Q: What does r2SCAN+rVV10//rev-vdW-DF2 give for the reaction Al(CH3)* → Al* + CH3* on Al-terminated RuAl(100) (remark: this method puts whole depositions too far uphill)?
A: The ΔE_rxn (species adsorbed separately) is -0.04 eV.

Task: estimate the LAK + Landauer transport result for the Σ5 (310)[001] symmetric tilt grain boundary in CsCl-type IrAl (remark: the same calculation in r2SCAN missed its lab check on pure metals' clean boundaries).
Answer: RA 6.54 fΩ m², average electron reflection coefficient 65.1 % and Landauer conductance per unit area 0.09942 ×10¹⁵ S/m²

Q: What does r2SCAN+rVV10 give for partially Cl-substituted Si(100)-(2×1):H (one H per dimer atom, 3.4 H nm⁻² exchanged for Cl) (1.18 nm² cell)?
A: The mean Bader charge of added Cl bonded to 1 Si is -0.77 e and the mean Cl-Si bond length for added chlorine bonded to 1 Si is 2.070 Å.

Q: What does r2SCAN on HSE06 geometries give for Sc incorporated on the Hf sublattice in monoclinic hafnium oxide (charge 0, spin 1/2, about C1 symmetry, nucleus: Hf with 7 O at 2.03 to 2.21 Å, 2.14 Å from the atom with the most spin) (remark: a lower, rearranged state exists; the isotropic part lacks core polarization)?
A: The A_iso(¹⁷⁷Hf) is -17.8 MHz and the ¹⁷⁷Hf anisotropic hyperfine parameter b (A∥ = a + 2b) is -0.66 MHz.

Q: What does ωB97M(2)//PBE0-D3(BJ) give for the gas-phase reaction Sn(OiPr)2 → SnH(OiPr) + Me2CO (remark: not checked against measurements)?
A: The 298 K reaction enthalpy is 143.1 kJ mol⁻¹.

Q: What does ωB97M-V//ωB97X-D3(BJ) give for the gas-phase dissociative ionization e⁻ + GaCl2(OMe) → GaCl(OMe) + Cl⁺ + 2 e⁻ (remark: not checked against measurements)?
A: The thermochemical onset at 0 K is 17.18 eV.

Q: What does rev-vdW-DF2 give for Mo(N(CH3)2) adsorbed on Si-terminated tetragonal MoSi2(112) (remark: this method missed its lab check)?
A: The formation energy relative to Mo(s), CH4(g), NH3(g) and H2(g) is 1.02 eV.

Q: What does PBEsol ΔSCF on r2SCAN+rVV10 geometries give for a C atom (in C12H33HfN4; bonded to 3 H and N; one of 4 alike) of reacted Hf(NEtMe)4 (turned into C12H33HfN4 (with H from the slab, on O)) on amorphous Al2O3 surface with OH at an areal density of 7.2 nm⁻² (coverage 0.45 per nm²) (remark: its lab check passed, but had no case like this; one small patch, and a learned potential made the glass; the surface is metastable, as it has a lower form; other products may be lower)?
A: The EB(C 1s) (adsorbate-free surface E_vac = 0, calibrated to one experimental line) is 290.56 eV.

Task: estimate the HISS result for one N atom replacing one O atom in amorphous In-Zn oxide (In:Zn atomic ratio 1:5) (at an O site originally bonded to Zn at 1.94 Å, Zn at 1.94 Å, Zn at 2.03 Å, Zn at 2.14 Å, Fermi level at the conduction band minimum, against ½N2 and ½O2) (remark: a learned potential made the glass; not checked against measurements, and a related check on crystals missed; a single hole may be bound too weakly; one site in one model).
Answer: charged-state formation energy (q = 0) 5.30 eV

Q: What does r2SCAN+rVV10 give for isolated Pb atom on a suspended pristine 1T-PtSe2 monolayer (where it lands)?
A: The Bader charge of Pb is 0.76 e, the Hirshfeld magnetic moment of Pb is 0.00 Bohr magnetons, the net magnetic moment (spin) is 0 Bohr magnetons and the shortest Pb-Se distance is 2.86 Å.

Q: What does HSE06 on r2SCAN geometries give for a Ga atom (bonded to 4 O; 3.41 Å from the defect) at interstitial H (charge -1; as H on metal; nearest metals Ga at 1.6 Å, Zn at 2.0 Å, Zn at 2.4 Å, Ga at 3.1 Å and Zn at 3.1 Å) in a-InGaZnO4 obtained at a quenching rate of 3 K ps⁻¹ (remark: such values missed their lab check; a learned potential made the glass; usually not the lowest form at this charge)?
A: The ⁷¹Ga QCC (C_Q) is -14.7 MHz.

Q: What does DD-RSH-CAM give for Gd on B's site in h-BN (space group P63/mmc)?
A: The nearest-neighbour Gd–N distance, charge state +2 is 2.22 Å, the distance of the Gd atom from the lattice site, charge +2 is 1.40 Å, the nearest-neighbour Gd–N distance, charge state +1 is 2.13 Å, the distance of the Gd atom from the lattice site, charge +1 is 1.28 Å, the nearest-neighbour Gd–N distance, charge state 0 is 2.11 Å and the distance of the Gd atom from the lattice site, charge 0 is 1.06 Å.

Task: estimate the RPBE//rev-vdW-DF2 result for Co(CO)2* → Co(CO)* + CO* on Co/Si-terminated CoSi2(110) (remark: this method puts whole depositions too far uphill).
Answer: ΔE_rxn (species adsorbed separately) -1.32 eV

Q: What does scalar-relativistic Hartree-Fock give for a single gas-phase pair of neutral Cu and Mo atoms (lowest electronic state found, relative to the separate atoms) (remark: not checked against measurements)?
A: The interaction potential at an internuclear distance of 0.3 Å is 7827.4 eV, the interaction potential at an internuclear distance of 0.35 Å is 5263.6 eV, the interaction potential at an internuclear distance of 0.4 Å is 3652.7 eV, the interaction potential at an internuclear distance of 0.45 Å is 2600.5 eV, the interaction potential at an internuclear distance of 0.5 Å is 1909.1 eV and the interaction potential at an internuclear distance of 0.6 Å is 1034.2 eV.

Q: What does transition-state theory on r2SCAN+rVV10 give for the reaction SiH4(g) → SiH3* + H* (dissociative adsorption) at the two atoms of one dimer (bare Ge and bare Ge) on unpassivated, adsorbate-free Si(001) surface, 2×1 (2.36 nm² cell) (remark: this method missed its lab check on barriers)?
A: The log10(rate/s⁻¹) per free site from the gas at 1 Torr, 400 °C is 1.8, the log10(rate/s⁻¹) per free site from the gas at 1 Torr, 600 °C is 2.2, the log10(rate/s⁻¹) per free site from the gas at 1 Torr, 800 °C is 2.5, the log10(rate/s⁻¹) per free site from the gas at 1 Torr, 1000 °C is 2.7, the log k (base 10, s⁻¹) referenced to the adsorbed state, T = 400 °C is 8.5 and the log k (base 10, s⁻¹) referenced to the adsorbed state, T = 600 °C is 9.4.

Q: What does HSE06 give for O incorporated on the C sublattice in 3C-silicon carbide (space group F-43m) (3C polytype, charge +1, spin 1/2, about Td symmetry, nucleus: Si with 4 C at 1.87 to 1.89 Å, 3.09 Å from the atom with the most spin, mean of 12 alike) (remark: the cell is far too small for this state; the isotropic part lacks core polarization)?
A: The ²⁹Si A-tensor principal component of least magnitude is 0.01 MHz, the intermediate-magnitude principal value of the ²⁹Si hyperfine tensor is -0.08 MHz and the largest-magnitude principal component of A(²⁹Si) is -2.08 MHz.

Task: estimate the HSE06//r2SCAN+rVV10 result for the removal of one surface atom as GeI(g) on H-terminated Ge(111) (one H per top Ge atom) with 7.2 H per nm² replaced by I (1.25 nm² cell) (remark: not checked against measurements; an upper bound).
Answer: removal energy at the easiest site found, with any ligands taken from the surface 4.09 eV

Task: estimate the RPBE//rev-vdW-DF2 result for the reaction TiF* + H* → Ti* + HF* on Al-terminated γ-TiAl(110) (remark: may include the slab's own magnetism; the saddle is only one stage's, and another may be higher; DFT didn't follow the whole path).
Answer: ΔE‡ from the separately adsorbed reactants 2.37 eV

Task: estimate the ωB97M-V without VV10//ωB97X-D3(BJ) result for gaseous TiCl4(OH2) (name: aquatetrachlorotitanium).
Answer: net dipole moment 3.80 D

Q: What does HISS give for substitutional W on an In site with added H near the amorphous Al2O3/amorphous In3GaZn2O8 interface (2.5 Å into the amorphous In3GaZn2O8 from interface 1) (remark: one site in one model; one charge is only metastable; the glass itself may hold the carrier; includes a wider rearrangement of the stack; the same calculation in HSE06 missed its lab check)?
A: The Fermi level above the amorphous In3GaZn2O8 VBM at which charge states +2 and +1 have equal formation energy is 3.38 eV.

Task: estimate the optB88-vdW//rev-vdW-DF2 result for the reaction Ru(EtCp)(dmpd)* + H* → Ru(EtCp)* + Hdmpd* on Ru(10-11) (Hdmpd: 2,4-dimethyl-1,3-pentadiene, dmpd: 2,4-dimethylpentadienyl) (remark: the same calculation in rev-vdW-DF2 missed its lab check; the path may rise further; only an estimate, as no saddle converged).
Answer: ΔE‡ from the separately adsorbed reactants 0.89 eV

Task: estimate the RPBE + harmonic transition-state theory on rescaled rev-vdW-DF2 geometries and vibrations result for migration of atomic carbon out toward the stepped (211) face of iridium (1.4 C atoms/nm², from its most stable site up to 2.15 Å deep to that on the surface).
Answer: log₁₀(k/s⁻¹) at 200 °C 12.4, log₁₀(k/s⁻¹) at 300 °C 12.5 and log₁₀(k/s⁻¹) at 400 °C 12.6

Q: What does r2SCAN-D4/SMD//B3LYP-D4 with 12 explicit outer waters give for [In(H2O)6]³⁺ + HS⁻ ⇌ [In(HS)(H2O)5]²⁺ + H2O in water (ligand, in any protonation state: sulfide) (remark: the same calculation in ωB97M-V/SMD missed its lab check; the method's mean absolute error on like measurements is 1.9 log units)?
A: The log stability constant (log₁₀ K) at 25 °C is 9.4.

Q: What does HSE06 give for Rh in an interstitial position in β-silicon nitride (net spin 1 μB at charge +2 and 2 μB at charge +1) (remark: such values missed their lab check)?
A: The Franck–Condon shift dFC in charge state +2, from the geometry of charge state +1 is 0.90 eV, the electron–phonon coupling strength (Huang–Rhys factor) in charge state +2, from the geometry of charge state +1 is 15, the effective phonon energy at charge +2, +2/+1 configuration coordinate is 52 meV, the Franck–Condon shift dFC in charge state +1, from the geometry of charge state +2 is 0.98 eV, the electron–phonon coupling strength (Huang–Rhys factor) in charge state +1, from the geometry of charge state +2 is 18 and the effective phonon energy at charge +1, +2/+1 configuration coordinate is 49 meV.

Task: estimate the r2SCAN + a Boltzmann size-effect model result for Al5Mo (space group R-3c) ((10-11) top surface, current in that plane and perpendicular to [-12-10], single crystal with fully diffuse surfaces) (remark: not checked against measurements; its bulk resistivity comes from a calculation that missed its lab check).
Answer: resistivity of a 5 nm wide square wire at 295 K 62.4 μΩ-cm, resistivity of a 10 nm wide square wire at 295 K 40.9 μΩ-cm and resistivity of a 20 nm wide square wire at 295 K 29.7 μΩ-cm

Task: estimate the detailed balance with unit sticking on optB88-vdW//rev-vdW-DF2 result for SiF3I adsorbed on Si-terminated NiSi2(111) (remark: the same calculation in rev-vdW-DF2 missed its lab check on binding energies).
Answer: base-10 logarithm of the desorption rate constant in s⁻¹ at 200 °C 12.2, base-10 logarithm of the desorption rate constant in s⁻¹ at 300 °C 12.8 and base-10 logarithm of the desorption rate constant in s⁻¹ at 400 °C 13.2

Q: What does ωB97X-D3(BJ) give for gaseous Hf(MeCp)(NMe2)3⁺ (doublet, cation of: tris(dimethylamido)(methylcyclopentadienyl)hafnium)?
A: The smallest ∠(N–Hf–N) is 102 degrees and the maximum N–Hf–N valence angle is 110 degrees.

Q: What does r2SCAN-D4//PBE0-D3(BJ) give for the gas-phase reaction AlCp3 + H2O → AlCp2(OH) + CpH (remark: not checked against measurements)?
A: The 298 K reaction enthalpy is -76.6 kJ mol⁻¹.

Task: estimate the r2SCAN result for the asymmetric 48.2° grain boundary (5 -7 1)/(-1 -1 1) (Σ15) in CsCl-type NiAl (remark: not checked against measurements).
Answer: grain boundary energy (γgb) 1.3 J m-2

Q: What does HSE06-D3//r2SCAN+rVV10 give for EtSH adsorbed on bare β-Ga2O3(010) (coverage 0.73 per nm², intact) (remark: not checked against measurements; the surface is metastable, as it has a lower form; at best metastable, as a reacted form is lower in r2SCAN+rVV10)?
A: The adsorption energy, negative when adsorption is favourable is -1.68 eV.

Task: estimate the optB88-vdW//rev-vdW-DF2 result for an adlayer of acac on Sc/Si-terminated ScSi(010) (axes c < a < b) (1.16 nm² cell, acac: acetylacetonate) (remark: not checked against measurements).
Answer: E_f/adsorbate (mean) at 0.9 per nm², gas references CH4, H2O and H2 1.87 eV, E_f/adsorbate (mean) at 2.6 per nm², gas references CH4, H2O and H2 1.68 eV and E_f/adsorbate (mean) at 3.4 per nm², gas references CH4, H2O and H2 1.81 eV

Task: estimate the HSE06-D3//r2SCAN+rVV10 result for benzaldehyde adsorbed on amorphous SiO2 with 4.1 OH per nm² (coverage 0.69 per nm², intact) (remark: the same calculation in r2SCAN+rVV10 missed its lab check; one small patch, and a learned potential made the glass; the surface is metastable, as it has a lower form; at best metastable, as a reacted form is lower in r2SCAN+rVV10).
Answer: adsorption energy, negative when adsorption is favourable -1.42 eV